Simulation summary

* LaYTaNbO$_8$ [C2, monoclinic]: GW (G0W0 from HSE06) computed E$_g$ 5.9 eV
* Ta$_5$Mo(110) slab [P4/mmm, tetragonal], 6.9 Å film: r2SCAN+SOC vacuum work function 4.8 eV
* Ag$_3$Al(001) slab [C2/c, monoclinic], 9.4 Å film: HSEsol computed E$_g$ 0.0 eV
* Ta4Al3 [P6/mmm], Hf substituting for Ta (8-fold site), 1 in 16: DFT-PBEsol ΔE$_{sub}$ -0.1 eV
* Hf5Te4 [I4/m], Cl substituting for Te, 1 in 12: DFT-HSE06 ΔE$_{sub}$ 0.9 eV
* NiAgS$_4$ [P2/c, monoclinic], neutral sulfur vacancy (VS) (site 2 of 2), 24-atom cell, from the pure elements: r2SCAN+rVV10 defect formation energy 1.1 eV
* Zr5Pb3Te [P63/mcm], neutral Pb vacancy, 36-atom cell: rev-vdW-DF2 mean density of states in a window of roughly ±0.4 eV centred on E$_F$ 0.654 states/eV per atom
* TiCo$_2$Ni$_3$Al$_4$ [P4mm, tetragonal], substitutional lead on the aluminum site (PbAl) (site 3 of 4), 1 in 16: DFT (LDA) (remark: doubtful: it includes the strain energy of another functional's geometry) ΔE$_{sub}$ 3.0 eV
* Sr$_3$In$_4$Al$_2$(010) slab [C2/m, monoclinic], 4.9 Å film: DFT-PBEsol surface energy γ 0.7 J/m2
* AgCu$_2$AuSn$_2$(010) slab [Cmcm, orthorhombic], 18.9 Å film: HISS (remark: doubtful) vacuum work function 4.6 eV
* Ta$_3$RuSe$_8$ [Cm, monoclinic]: DFT (LDA) mean density of states in a window of roughly ±0.4 eV centred on E$_F$ 0.457 states/eV per atom
* Ga3AlN2Sb2 [P1], neutral Ga vacancy (site 1 of 6), 32-atom cell, from the pure elements: r2SCAN+SOC (remark: doubtful: it includes the strain energy of another functional's geometry) defect formation energy 0.8 eV
* copper(II) oxide [P4$_2$/mmc, tetragonal], substitutional chromium on the copper site (CrCu), 1 in 16: DFT-r2SCAN length of lattice vector a 2.885 Å, c-axis lattice parameter 5.181 Å, ⟨d$_{NN}$⟩ (dopant site, 4-fold coordination) 1.947 Å, atomic volume change ΔΩ/Ω$_0$ 0.434 %
* MoCuAl$_4$(101) slab [P4/mmm, tetragonal], 10.1 Å film: HISS computed E$_g$ 0.0 eV
* Sc$_8$Te(10$\bar{1}$0) slab [P$\bar{6}$2m, hexagonal], 7.2 Å film: HSE03 computed E$_g$ 0.0 eV
* Fe5GaAl4 [P4/mmm], (101) surface, 8.4 Å film: DFT-PBEsol surface energy γ 2.4 J/m2
* ScPt$_9$Sn$_2$ [P4/mmm, tetragonal], substitutional germanium on the tin site (GeSn), 1 in 4: HISS mean density of states in a window of roughly ±0.4 eV centred on E$_F$ 0.345 states/eV per atom
* CoCuAl$_4$ [P3m1, trigonal]: PBEsol+DMFT long-time d-shell moment in the paramagnet (maximum over sites) 0.343 Bohr magnetons, maximum short-time (τ = 0) d-shell moment 1.377 Bohr magnetons
* Ta3NbMo4 [P4/mmm], Ti substituting for Nb, 1 in 4: PET-OMat-S (machine-learned potential) ΔE$_{sub}$ 0.1 eV
* Ta$_3$Ti$_3$In$_2$ [I4mm, tetragonal]: DFT-r2SCAN crystallographic density D$_x$ 10.35 g/cm^3, average nearest-neighbor distance 2.811 Å, length of lattice vector a 4.824 Å, c-axis lattice parameter 12.63 Å, average distance from Ti to its 8 nearest neighbors 2.828 Å, average distance from Ta to its 8 nearest neighbors 2.869 Å
* Ca$_2$MgZn$_4$Al$_3$ [C222, orthorhombic], substitutional nickel on the aluminum site (NiAl) (5-fold site), 1 in 9: HSE03 mean density of states in a window of roughly ±0.4 eV centred on E$_F$ 0.424 states/eV per atom
* AuCu$_2$Sn$_3$ [R$\bar{3}$c, rhombohedral], neutral tin vacancy (VSn), 24-atom cell, from the pure elements: DFT-PBEsol defect formation energy 1.7 eV
* Sc$_3$InHf$_2$N$_6$ [Pm, monoclinic], neutral boron in an interstitial position ($\mathrm{B_{i}}$), 24-atom cell: HISS mean density of states in a window of roughly ±0.4 eV centred on E$_F$ 0.122 states/eV per atom
* Y$_6$Ga$_2$Al(10$\bar{1}$0) slab [P$\bar{6}$2m, hexagonal], 20.2 Å film: BEEF-vdW (remark: doubtful: it includes the strain energy of another functional's geometry) surface energy γ 1.0 J/m2
* AgPbI$_3$ [Cmc2$_1$, orthorhombic], freestanding sheet, 1 layer: HSE12s computed E$_g$ 3.3 eV
* Mg2Rh3Si [Cmmm], (010) surface, 6.3 Å film: DFT-PBEsol surface energy γ 2.0 J/m2
* Ti$_2$WB$_2$, (100)-oriented slab, about 9 Å thick (on the ordered crystal's own axes): DFT-r2SCAN vacuum work function 3.9 eV
* RhPt$_2$Zn$_4$ [I4/mmm, tetragonal], neutral zinc vacancy (VZn), 28-atom cell, from the pure elements: r2SCAN+D3(BJ) defect formation energy 2.0 eV
* orthorhombic platinum silicide(110) slab [Pnma, orthorhombic], 4.5 Å film: GAM (remark: doubtful: it includes the strain energy of another functional's geometry) surface energy γ 1.3 J/m2
* MgHfTi$_2$O$_7$ [C2, monoclinic], neutral oxygen vacancy (VO) (site 3 of 4), 33-atom cell: DD-RSH-CAM (remark: doubtful) computed widest band gap in the vicinity of the Fermi level 3.998 eV
* Cs$_2$TlVSe$_4$(100) slab [I$\bar{4}$2m, tetragonal], 12.7 Å film: DFT-HSE06 surface energy γ 0.1 J/m2
* Ca2MgPd2 [Immm], (100) surface, 6.5 Å film: vdW-DF-cx vacuum work function 2.8 eV